Compound	Space group	Case	Theory	Remark	Result
Li₂Ni₅MnO₈	P4₁22	-	r2SCANh	-	atomic volume 8.8 Å^3/atom
TiFeNiAl	F-43m	double counting: fixed, bands: r2scan, kelvin: 600	r2SCAN+DMFT at 600 K with a fixed double counting	-	magnetic-ion contribution to the states at the poorer edge of the DMFT gap (0 if there is no gap or a wide band sets it) 0.00 %
Cu2Mo2S5	P-3m1	-	r2SCAN+rVV10	-	calculated band gap 0.00 eV
CeAgSe₂	I4₁md	-	DFT (r2SCAN)	-	formation enthalpy -1.40 eV per atom
RbCr₃O₈	C2/m	-	DFT (r2SCAN)	-	theoretical density 3.28 g/cm^3; cohesive energy 4.89 eV per atom
Be₂InSi₂N₅	Pna2₁	-	DFT (r2SCAN)	-	formation enthalpy -1.06 eV per atom
LaPt₂Ge	P6₃/mmc	-	DFT (r2SCAN)	-	atomic volume 20.9 Å^3/atom
V₄O₅	P4₁	-	r2SCAN+U	the magnetic order is undecided	maximum magnetic moment on an individual atom 2.04 Bohr magnetons; saturation magnetization 0.00 T; energy by which FM order is favored over the best competing order -133 meV per magnetic atom
Ti₅W₃In₂	Pmmm	-	DFT (r2SCAN)	-	maximum magnetic moment on an individual atom 1.03 Bohr magnetons; saturation magnetization 0.01 T; modulus of the electron spin polarization P(E_F) 0.00 %; energy by which FM order is favored over the best competing order -31 meV per magnetic atom
HfNbFe₄	F4̄3m	-	DFT (r2SCAN)	-	modulus of rigidity 95 GPa; modulus of elasticity 239 GPa
MgCoPt₂	P4/mmm	-	DFT (PBEsol)	-	theoretical density 13.88 g/cm^3; decomposition energy (negative if stable) 96 meV atom⁻¹; density of states at the Fermi energy 0.72 per eV per atom
Al₃CrO₆	P3̄1c	-	r2SCAN+U	-	theoretical density 4.31 g/cm^3; decomposition energy (negative if stable) 48 meV atom⁻¹
CeCoB₄	P4/mmm	(111) face	DFT (r2SCAN)	-	surface energy 2.01 J/m^2
Li₂MgCl₄	Imma	-	r2SCAN0	-	atomic volume 19.9 Å^3/atom
ScGaHfO₅	Pnma	-	DFT (r2SCAN)	-	atomic volume 11.3 Å^3/atom
Co3AuO6	P-1	-	r2SCAN+U	the magnetic order is undecided	maximum magnetic moment on an individual atom 0.10 Bohr magnetons; saturation magnetization 0.01 T; modulus of the electron spin polarization P(E_F) 63 %
Na₂MnP₅O₁₅	P2₁/m	-	r2SCAN+U	-	formation enthalpy -2.42 eV per atom
Au₃HSe₂O₈	P1̄	-	DFT (r2SCAN)	-	atomic volume 15.5 Å^3/atom
CBi₂	Fmmm	-	r2SCAN+rVV10	-	atomic volume 30.1 Å^3/atom
Cu₃In₂Ga₃P₂S₆	I4̄2m	(213) face	r2SCAN+rVV10	may be polar	surface energy 0.92 J/m^2
LiHgBi	F4̄3m	-	r2SCAN+rVV10	-	B_0 38 GPa
LiScO₂	Pnma	-	DFT (r2SCAN)	-	atomic volume 10.1 Å^3/atom
Ir₂SiO₇	C2/c	-	DFT (r2SCAN)	-	theoretical density 9.05 g/cm^3; decomposition energy (negative if stable) 138 meV atom⁻¹; cohesive energy 5.22 eV per atom; density of states at the Fermi energy 0.20 per eV per atom
breithauptite (NiSb)	-	(213̄1) face, nonmagnetic calculation	DFT (r2SCAN)	-	work function 4.63 eV